Computed values

Formula & Space group & Functional & Remark & Result \\
\hline
Al$_2$MgHf & P4/mmm & HSE06 & - & heat of formation -0.29 eV per atom \\
AlCsSi & P$\bar{6}$m2 & PBEsol & doubtful: two programs disagree under PBEsol & directionally averaged lattice thermal conductivity κ$_L$ at room temperature 7.707 W/(m·K); κ$_L$ (⊥ c, 300 K) 10.36 W/(m·K); lattice contribution to the c-axis thermal conductivity at room temperature 2.403 W/(m·K); orientation-averaged phonon thermal conductivity at room temperature for isotopically pure material 7.757 W/(m·K) \\
Ti$_2$CaSrN$_4$ & P4mm & r2SCAN & - & minimum optical phonon frequency ω$_{min}$ at the Γ point (imaginary modes negative) 114.0 cm⁻¹ \\
Ag$_2$PdTi$_3$ & P4/mmm & PET-OMat-S (machine-learned potential) & - & heat of formation -0.12 eV per atom \\